DFT results

We ran r2SCAN meta-GGA on Sr₃PtAu (P2₁/c) and found that its principal EFG component Vzz at the Pt site is -16.4 ×10²¹ V/m², its EFG asymmetry parameter η at the Pt site is 0.49, its principal EFG component Vzz at the Au site is -11.5 ×10²¹ V/m², its EFG asymmetry parameter η at the Au site is 0.45, its unsigned quadrupole coupling constant (QCC) of Au is 153 MHz and its highest nuclear quadrupole resonance frequency of gold is 78.8 MHz.
When Na₄Au₂SbP (Amm2) is calculated with r2SCAN shifted to the HSE06 gap, the α at 589 nm (direct transitions only) is 20 per μm.
When a substitutional chromium impurity at the hafnium site (Cr_Hf) in amorphous Hf₁₆.₆₇O₆₆.₆₇Si₁₆.₆₇ (mean over sites) is calculated with HSE06 hybrid DFT (remark: this method failed its lab check; a learned potential made the glass; only 2 of 6 sites gave a value), the effective electron–electron correlation energy U (charge state +1) is 0.78 eV.
When lanthanum on the tungsten site (La_W) in La₆WO₁₂ (R3̄) (in the growth that favours it most) is calculated with r2SCAN with HSE06 band edges (remark: further charges may be stable), the E_form (EF at midgap) is -0.08 eV.